[rVV10] Al4B4N7As [Pm], C substituting for N (site 2 of 7), 3.57% C (remark: doubtful: the k-mesh, or the interpolation on it, may be too coarse): near-Fermi-level density of states (DOS, window half-width ≈ 0.4 eV) = 0.017 states/eV per atom
[PW91] Pd3BiSbSe2 [C2/m]: near-Fermi-level density of states (DOS, window half-width ≈ 0.4 eV) = 0.343 states/eV per atom
[DFT-PBEsol] La4BiSb [I4mm]: near-Fermi-level density of states (DOS, window half-width ≈ 0.4 eV) = 1.203 states/eV per atom
[rSCAN] TiTaAl6 [Cmmm], Va_Ta^{0} center, 32-atom host supercell: near-Fermi-level density of states (DOS, window half-width ≈ 0.4 eV) = 0.298 states/eV per atom
[MS2] NbWAl6 [P4/mmm], Va_Nb^{0} center, 32-atom host supercell: near-Fermi-level density of states (DOS, window half-width ≈ 0.4 eV) = 0.405 states/eV per atom
[DFT-PBE] AlB2-type HfB2 [P6/mmm]: near-Fermi-level density of states (DOS, window half-width ≈ 0.4 eV) = 0.095 states/eV per atom
[DFT-r2SCAN] FePtPd2Ni4 [Pmm2], -0.5% biaxial strain in the (010) plane, {100} in the parent tetragonal cell: near-Fermi-level density of states (DOS, window half-width ≈ 0.4 eV) = 0.843 states/eV per atom, degree of spin polarisation around E_F = -57.84 %, highest spin moment of any atom = 3.197 μ_B
[DFT-PBE] Li7Sn2 [Cmmm]: near-Fermi-level density of states (DOS, window half-width ≈ 0.4 eV) = 0.160 states/eV per atom
[DFT-PBEsol] La6PbSn [P4/mmm]: near-Fermi-level density of states (DOS, window half-width ≈ 0.4 eV) = 1.254 states/eV per atom
[DFT (LDA)] WNbS2Te2 [P3m1] (remark: doubtful: the average over energy may be far from the value at the Fermi level itself, and can even change the other way): near-Fermi-level density of states (DOS, window half-width ≈ 0.4 eV) = 0.446 states/eV per atom
[DFT-PBE] SnC (tin carbide) [P3m1], O_C center (site 1 of 3), 1 in every 12 substituted: near-Fermi-level density of states (DOS, window half-width ≈ 0.4 eV) = 0.131 states/eV per atom
[DFT-PBEsol] SrTiSi2 [Pmc21], Va_Si^{0} center (4-fold site), 32-atom host supercell: near-Fermi-level density of states (DOS, window half-width ≈ 0.4 eV) = 0.843 states/eV per atom
[PBE+D3(BJ)] Nb2WMoS8 [P3m1], Ta_Nb center (site 1 of 2), Ta doping level: 16.7% (remark: doubtful): near-Fermi-level density of states (DOS, window half-width ≈ 0.4 eV) = 0.346 states/eV per atom
[DFT (LDA)] PbGe7 [P3m1]: near-Fermi-level density of states (DOS, window half-width ≈ 0.4 eV) = 0.130 states/eV per atom
[LAK] ZrTiNO [R3m]: near-Fermi-level density of states (DOS, window half-width ≈ 0.4 eV) = 0.396 states/eV per atom
[PW91] Nb8C3N3 [C222]: near-Fermi-level density of states (DOS, window half-width ≈ 0.4 eV) = 0.448 states/eV per atom